tetragonal O$_{4}$RuTi (I4$_{1}$md) by r²SCAN+rVV10 -> formation energy -2.27 eV atom⁻¹
Eu2BS3Br (Cc) by r²SCAN+rVV10 -> formation energy -1.66 eV atom⁻¹
monoclinic Li$_{3}$NbNi$_{3}$O$_{8}$ (C2/m) by DFT-r2SCAN -> formation energy -1.85 eV atom⁻¹
hexagonal CsDySe$_{2}$ (P6$_{3}$/mmc) by r²SCAN+rVV10 -> formation energy -2.04 eV atom⁻¹
tetragonal BeO$_{7}$S$_{2}$ (P$\bar{4}$2$_{1}$m) by r²SCAN+rVV10 -> formation energy -1.63 eV atom⁻¹
cubic Mn$_{2}$GeO$_{4}$ (manganese orthogermanate) (Fd$\bar{3}$m) by DFT-r2SCAN -> formation energy -1.90 eV atom⁻¹
VCrGaC (P63mc) by DFT-r2SCAN -> formation energy -0.33 eV atom⁻¹
monoclinic CrKO$_{6}$Sn$_{2}$ (Pm) by r²SCAN+U -> formation energy -1.98 eV atom⁻¹